Simulation summary

diamond cubic silicon, sulfur–selenium defect pair (SSi–SeSi), charge +1, spin 1/2, about C3v symmetry, nucleus: Si with 4 Si at 2.35 to 2.37 Å, 5.9 Å from the atom with the most spin, mean of 6 alike by HSE06 (remark: probably depends on the cell's size; sensitive to the k-mesh; the isotropic part lacks core polarization) -> ²⁹Si HFC A_xx (principal value of smallest magnitude) -10.9 MHz, middle principal silicon-29 HFC value by magnitude -11.1 MHz, silicon-29 hyperfine interaction along the principal axis of strongest coupling -12.2 MHz
Ti2AlC in P63/mmc, W on Al's site by RPBE on r²SCAN geometries (remark: not checked against measurements) -> heat of solution of tungsten (references: bulk W and bulk Al) 2.43 eV
free-standing (011)-oriented film of polar orthorhombic HfO2 (Pmn21, 5 cation layers thick), indexed on a 3.4 × 5.1 × 3.8 Å cell, at -1.5% biaxial strain, bare, faces named by its polarization as cut by r²SCAN on r²SCAN+rVV10 geometries (remark: not checked against measurements) -> E_bulk(parent crystal, same strain) − E_bulk(monoclinic P21/c, unstrained) 149.4 meV per cation
C49-TiSi2(021), Si-terminated, with one Si at 5.4 Å depth replaced by Pd, a<c<b cell choice by r²SCAN+rVV10 on rescaled rev-vdW-DF2 geometries (remark: the same calculation in rev-vdW-DF2 missed its lab check on pure metals; the real surface would probably be partly covered by its own adatoms) -> E_f(Pd_Si) with respect to solid Pd and Si 0.60 eV
α-alumina, interstitial silver (Ag_i), charge 0, spin 1/2, about C3 symmetry, nucleus: O with 4 Al at 1.78 to 2.10 Å, 1.78 Å from the atom with the most spin, mean of 3 alike by HSE06 (remark: this charge is never the stable one) -> isotropic ¹⁷O hyperfine constant A_iso -33.5 MHz, ¹⁷O dipolar hyperfine coupling T (A∥ = a_iso + 2T) -3.19 MHz, oxygen-17 quadrupole coupling constant (QCC) 2.87 MHz, EFG asymmetry parameter η 0.41, site spin magnetisation (Voronoi-cell integration) 0.021 electrons, integrated s spin density inside the atomic PAW sphere 0.003 electrons
α-cristobalite SiO2(101) pre-covered with 4.9 F/nm² and then loaded with 0.6 HF/nm², recoil ejection of H from the surface, outermost H atom with 1 H-O bond to the surface, 6.58 eV recoil along the outward surface normal, 1.63 nm² cell, 0 K, single trajectory by r²SCAN molecular dynamics -> maximum restoring force F_max on H 5.50 eV/Å, upward shift of the hydrogen atom where the force is largest 0.53 Å, angle between the flight direction and the surface normal as the H comes clear 56 °, E_∥ of H as it clears the surface 0.60 eV, slab KE as H clears the surface 0.14 eV, largest slab-atom displacement at the moment the ejected H comes clear 0.22 Å
a-InGaZnO (In:Ga:Zn = 1:2:1), Zn atom (bonded to 4 O; 2.82 Å from the defect) at an O vacancy holding two H (charge 0; as two H on metals; the missing O was bonded to 2 Ga and 1 Zn; nearest metals Zn at 1.7 Å, Ga at 1.9 Å, Ga at 2.1 Å, Ga at 3.1 Å and Zn at 3.3 Å) by HSE06 on r²SCAN geometries (remark: such values missed their lab check; a learned potential made the glass) -> C_Q (e²qQ/h) of ⁶⁷Zn 19.2 MHz
H2O* → OH* + H* step on the (211) facet of Rh precovered with 1.7 hfac per nm², 1.78 nm² cell, hfac: hexafluoroacetylacetonate by rev-vdW-DF2 (remark: this method missed its lab check on clean surfaces' barriers; the layer has a lower arrangement that the search missed; counts from the reactant's rearranged layer; the search may have missed a lower arrangement of the layer; the clean surface's cell may differ in width) -> difference in gas-referenced transition-state energy between the covered and clean surfaces (covered − clean) 0.04 eV
C_O with added F near the a-Al2O3/a-InGaZnO4 interface, 6.3 Å into the a-InGaZnO4 from interface 2 by HSE06 (remark: one site in one model; includes a wider rearrangement of the stack; a lower state of another sort isn't counted; an unsure charge correction; its depth differs with its charge; not checked against measurements) -> energy change on passivation, atoms exchanged with F2 molecules, Fermi level at midgap of amorphous InGaZnO4 (negative if exothermic) -1.66 eV, ΔE of the reaction defect + HF → passivated defect + 1/2 H2 at E_F = midgap of amorphous InGaZnO4 (ΔE < 0 exothermic) 1.24 eV
ordered Ga0.25Al0.75P in P-43m, no. 215, hafnium substituting for gallium (HfGa), alloy with ordered site occupancies by r²SCAN with HSE06 band edges + a polaron self-interaction correction (remark: spin-orbit coupling matters here, and is left out; less sure for a partly filled d or f shell; this method missed its lab check) -> (0/+) thermodynamic transition level above the valence band edge 1.86 eV, (0/+) thermodynamic transition level below the conduction band edge 0.45 eV
monoclinic ZrO2 in P21/c, Ta on Zr's site next to Y on Zr's site, charge -1, spin 1/2, about C1 symmetry, nucleus: Zr with 7 O at 2.07 to 2.26 Å, 3.46 Å from the atom with the most spin by r²SCAN on HSE06 geometries (remark: not checked against measurements) -> C_Q(⁹¹Zr) -20.8 MHz
bare Pt(111), C atom (in C3H9Si; bonded to 3 H and Si; one of 3 alike) of reacted SiHMe3 (split into C3H9Si (on Pt) and H (on Pt)), coverage 0.94 per nm² by r²SCAN ΔSCF on r²SCAN+rVV10 geometries (remark: its lab check passed, but had no case like this; other products may be lower) -> C 1s BE (vs. E_F, one-point calibration to experiment) 282.98 eV
amorphous SiOCN containing 11 atomic percent hydrogen (modeled as Si40O40N18C10H14), reaction Si-C + HCl → Si-Cl + H-C of one molecule with one Si-C bond, at one 2.03 Å bond picked for a low transition state, with the attacked Si bonded to 1 O, 1 N and 2 C, and the leaving C to 4 Si at angles of 99°, 115° and 116° to the bond, at the transition state by r²SCAN+rVV10 (remark: the glass is a bond-switching model; the highest of 2 saddles) -> imaginary normal-mode frequency with the remainder of the glass matrix immobilized 725 1/cm, Si–C distance (attacked atom to leaving atom) 2.28 Å, distance between the attacked Si and the Cl of the molecule 3.18 Å, internuclear distance r from the transferred H to the Cl of the attacking molecule 1.77 Å, distance of the transferred hydrogen atom from the leaving carbon atom 1.34 Å
amorphous Ti42Si8N50 with one Ti atom replaced by Nb, unweighted average over sites by PBEsol on r²SCAN geometries (remark: not checked against measurements; a learned potential made the glass; other atoms move most in some hops; sites were chosen for an easy hop of the host's atom) -> relative activation energy for vacancy hopping vs Ti (barrier difference less binding) 0.28 eV
Ga-Zn-O in the amorphous phase (Ga:Zn at. ratio 1:5), O atom (bonded to 4 Zn; 3.96 Å from the defect) at interstitial H (charge -1; as a hydroxyl; nearest metals Ga at 2.4 Å, Zn at 2.6 Å, Zn at 2.7 Å, Zn at 2.8 Å and Zn at 2.8 Å) by LAK on r²SCAN geometries (remark: such values missed their lab check; a learned potential made the glass; metals trap two of the electrons, and in HSE06 such forms are almost never as stable as charge +1; includes a lasting rearrangement of the glass) -> ¹⁷O quadrupolar coupling constant C_Q 1.74 MHz
In-Ga-O in the amorphous phase (In:Ga at. ratio 1:1), In atom (neighbours O at 1.99, 2.05 and 2.19 Å; H at 1.76 Å; nearest metal In at 3.21 Å; 1.76 Å from the defect) at an O vacancy holding one H (charge +1; as H on metal; the missing O was bonded to 3 In and 1 Ga; nearest metals In at 2.5 Å, In at 2.5 Å, In at 2.7 Å, Ga at 2.7 Å and In at 3.0 Å) by HSE06 on r²SCAN geometries (remark: such values missed their lab check, which had only other elements; a learned potential made the glass; includes a lasting rearrangement of the glass) -> ¹¹⁵In NQCC (C_Q) 401 MHz, EFG asymmetry parameter η 0.43
cubic yttrium oxide in Ia-3, no. 206, aluminum–oxygen defect pair (Al_Y–O_i), charge +1, spin 1/2, on the Y site with 6 O at a mean 2.28 Å, about C1 symmetry, nucleus: Y with 7 O at 2.23 to 2.51 Å, 2.25 Å from the atom with the most spin by r²SCAN on HSE06 geometries (remark: this charge is never the stable one; the isotropic part lacks core polarization) -> ⁸⁹Y isotropic hyperfine coupling constant 5.49 MHz, ⁸⁹Y uniaxial hyperfine constant (A∥ − a_iso)/2 0.30 MHz
a-InGaZnO (In:Ga:Zn = 4:2:3), O atom (of a hydroxyl; neighbours Zn at 2.10 Å (which has 4 O), In at 2.16 Å (6 O), In at 2.25 Å (6 O); H at 0.989 Å; 0.99 Å from the defect) at interstitial H (charge +1; as a hydroxyl; nearest metals Zn at 2.4 Å, Zn at 2.5 Å, Ga at 2.6 Å, In at 2.7 Å and In at 2.8 Å), 1 eV broadening, energies calibrated against the measured ZnO peak by r²SCAN with half a core hole (remark: not checked against measurements; a learned potential made the glass) -> σ_peak (O K-edge absorption, 1st of 2 peaks) 0.71 Mb, σ_peak (O K-edge, 2nd of 2 peaks) 1.47 Mb
In-Ga-O in the amorphous phase (In:Ga at. ratio 2:1), O atom (neighbours Ga at 1.79 Å (which has 4 O), In at 2.04 Å (5 O), In at 2.27 Å (4 O); 3.27 Å from the defect) at an O vacancy (charge 0; the missing O was bonded to 2 In and 1 Ga; nearest metals In at 1.7 Å, In at 1.9 Å, Ga at 2.0 Å, In at 3.6 Å and In at 3.8 Å), 1 eV broadening, energies calibrated against the measured ZnO peak by r²SCAN with a full core hole (remark: such values missed their lab check; a learned potential made the glass) -> O K-edge XANES onset energy at σ = 0.25 Mb 531.66 eV, E_centroid (O K-edge XAS, 528–548 eV) 538.58 eV, energy of the 1st of 4 peaks in the oxygen K-edge X-ray absorption spectrum 533.8 eV, absorption peak position E_peak at the O K edge (peak 2 of 4) 535.5 eV, energy of the 3rd of 4 absorption maxima at the oxygen K edge 537.8 eV, O K-edge XANES peak energy (peak 4 of 4) 544.4 eV
intermediate in the aqueous cleavage of the Si-N bond of Si(NH2)2(OH)-N(SiH3)2 (a cluster model of silicon nitride) by OH⁻ with N(CH3)4⁺, 3 further explicit waters, etchant at 1 mol/L, its parts already together, associative path; at this point: adduct by B3LYP-D4/C-PCM -> d(Si–N) for the bond to the leaving group 1.795 Å
gaseous Hf(NMe2)3(OEt), name: tris(dimethylamido)(ethoxo)hafnium by binary-encounter-Bethe (BEB) theory on G0W0 levels//ωB97X-D3(BJ) (remark: not checked against measurements) -> Maxwellian EII rate coefficient at kT_e = 2 eV 1.5e-15 m³/s, Maxwellian EII rate coefficient at kT_e = 3 eV 1e-14 m³/s, Maxwellian EII rate coefficient at kT_e = 5 eV 5.8e-14 m³/s, Maxwellian EII rate coefficient at kT_e = 10 eV 2.8e-13 m³/s
Sn on Ni's site in amorphous Ni55W45, mean over sites by r2SCAN (remark: not checked against measurements; a learned potential made the glass) -> E_sub (vs. bulk Sn and bulk Ni) 0.84 eV
C (carbon) in Fd-3m, no. 227, substitutional tungsten (WC), charge +1, spin 1/2, about D2d symmetry, nucleus: C with 4 C at 1.50 to 1.56 Å, 2.61 Å from the atom with the most spin, mean of 8 alike by DD-PBE0 on HSE06 geometries -> carbon-13 contact hyperfine coupling 32.7 MHz, anisotropic ¹³C HFC A_aniso (A∥ = A_iso + 2A_aniso) 2.44 MHz, site spin magnetisation (Voronoi-cell integration) 0.019 electrons
In-Zn-O in the amorphous phase (In:Zn at. ratio 1:3), O atom (neighbours Zn at 1.90 Å (which has 4 O), In at 2.10 Å (5 O), In at 2.12 Å (6 O)), sample 5, generated by quenching, no defect introduced, smeared by 1 eV, energy axis anchored to the peak position measured for ZnO by LAK with a full core hole on r²SCAN geometries (remark: not checked against measurements; a learned potential made the glass) -> σ_peak (O K-edge absorption, 1st of 3 peaks) 0.86 Mb, σ_peak (O K-edge, 2nd of 3 peaks) 0.81 Mb, O K-edge XANES intensity at the top of peak 3 of 3 (as a cross section) 0.51 Mb